First-principles data

corundum-type gallium oxide, As incorporated on the Ga sublattice (As$_\text{Ga}$), charge state 0, defect concentration 1×10²⁰ cm⁻³, T = 300 K, within the RTA by r2SCAN + T-matrix and Boltzmann transport (remark: this method missed its lab check; may not be converged in the phonon mesh) -> vibrational frequency below which modes carry 50% of the phonon heat flux 2.5 THz, MFP at the 50% point of the phonon thermal conductivity accumulation function 58 nm
4H-silicon carbide, In incorporated on the C sublattice (In$_\text{C}$), 4H polytype, hexagonal C site, charge state +1, 2 unpaired electrons, free-carrier scattering neglected, defect concentration 1×10²⁰ cm⁻³, T = 300 K, RTA by PBEsol (partly with r2SCAN force constants) + T-matrix and Boltzmann transport (remark: the same calculation in r2SCAN missed its lab check on dopants that give free carriers; the defect's scattering is probably a little low; leaves out scattering by the defect's spin or reorientation; from a small supercell, whose images affect the defect strongly; sensitive to a small gap between the defect's levels) -> vibrational frequency below which modes carry 50% of the phonon heat flux 3.7 THz, MFP at the 50% point of the phonon thermal conductivity accumulation function 210 nm
C in Fd-3m, K on C's site, charge +1, 2 unpaired electrons, no free-carrier scattering, 1e20 defects/cm³, 300 K, relaxation-time approximation by HSE06 (partly with r2SCAN force constants) + T-matrix and Boltzmann transport (remark: the same calculation in r2SCAN missed its lab check on dopants that give free carriers; leaves out scattering by the defect's spin or reorientation; from a small supercell, whose images affect the defect strongly; rough, as it relaxed to another structure than r2SCAN's; that move may be an artifact of one k-point) -> vibrational frequency below which modes carry 50% of the phonon heat flux 8.4 THz, MFP at the 50% point of the phonon thermal conductivity accumulation function 320 nm
c-indium oxide, C incorporated on the In sublattice (C$_\text{In}$), C2-symmetric In site, charge +1, C relaxed off the site, like an interstitial beside a vacancy, no free-carrier scattering, 1e20 defects/cm³, 300 K, relaxation-time approximation by HSE06 (partly with r2SCAN force constants) + T-matrix and Boltzmann transport (remark: the same calculation in r2SCAN missed its lab check on dopants that give free carriers; the defect's scattering is probably a little low; rough, as an atom is too loosely held to be harmonic) -> vibrational frequency below which modes carry 50% of the phonon heat flux 1.2 THz, MFP at the 50% point of the phonon thermal conductivity accumulation function 170 nm
ZnInGaO4 in R3m, Ti on Zn's site, ordered model, charge +2, no free-carrier scattering, 1e20 defects/cm³, 300 K, relaxation-time approximation by HSE06 (partly with r2SCAN force constants) + T-matrix and Boltzmann transport (remark: the same calculation in r2SCAN missed its lab check on dopants that give free carriers; the defect's scattering is probably a little low; the real, disordered material conducts heat much less well) -> vibrational frequency below which modes carry 50% of the phonon heat flux 1.6 THz, MFP at the 50% point of the phonon thermal conductivity accumulation function 210 nm
BN in F-43m, Na on B's site, charge -2, no free-carrier scattering, 1e20 defects/cm³, 300 K, relaxation-time approximation by PBEsol (partly with r2SCAN force constants) + T-matrix and Boltzmann transport (remark: the same calculation in r2SCAN missed its lab check on dopants that give free carriers; the defect's scattering is probably a little low) -> vibrational frequency below which modes carry 50% of the phonon heat flux 7.0 THz, MFP at the 50% point of the phonon thermal conductivity accumulation function 160 nm
zinc-blende GeSi in F-43m, interstitial Al, ordered model, charge +1, no free-carrier scattering, 1e20 defects/cm³, 300 K, relaxation-time approximation by HSE06 (partly with r2SCAN force constants) + T-matrix and Boltzmann transport (remark: the same calculation in r2SCAN missed its lab check on dopants that give free carriers; from a small supercell, whose images affect the defect strongly; the real, disordered material conducts heat much less well) -> vibrational frequency below which modes carry 50% of the phonon heat flux 1.7 THz, MFP at the 50% point of the phonon thermal conductivity accumulation function 940 nm
cubic gallium arsenide, Zn incorporated on the Ga sublattice (Zn$_\text{Ga}$), defects of charge -1 at 1×10²⁰ cm⁻³, 300 K, single-mode relaxation time approximation, no scattering by free electrons or holes by r2SCAN + T-matrix and Boltzmann transport (remark: this method missed its lab check on dopants that give free carriers; the defect's scattering is probably a little low; the change in the bonds probably reaches beyond the atoms calculated) -> vibrational frequency below which modes carry 50% of the phonon heat flux 1.7 THz, MFP at the 50% point of the phonon thermal conductivity accumulation function 200 nm